compound	space group	case	theory	remark	surface energy σ [J/m2]
Sr2Ni2GeP(102) slab	P21	no spin	DFT (r2SCAN)	-	1.0
Pt4Si(010) slab	Cmmm	-	DFT (LDA)	-	2.0
Si15C17	P-42m	(110) surface	DFT (r2SCAN)	-	3.1
Sc4Hf3ZrFe16(21-31) slab	R3m	-	DFT (r2SCAN)	-	2.4
FeCo3Al4	Im-3m	(321) surface, no spin	DFT (r2SCAN)	-	3.0
Ba2BiO2(PO4)	Cmc21	(130) surface	DFT (r2SCAN)	-	0.4
V2Ga5(401) slab	P4/mbm	-	DFT (r2SCAN)	-	1.6
Ba2Sb7I(110) slab	P213	-	DFT (r2SCAN)	-	0.2
In2(CN2)3	C2/m	(110) surface	r²SCAN+rVV10	-	0.5
La2RuIr3(10-10) slab	P-3m1	-	r²SCAN+rVV10	-	2.0
KSrSiTe3	P21/c	(100) surface	DFT (r2SCAN)	-	0.1
Ca2Bi2O7(31-2) slab	C2/c	-	DFT (r2SCAN)	may be polar	1.0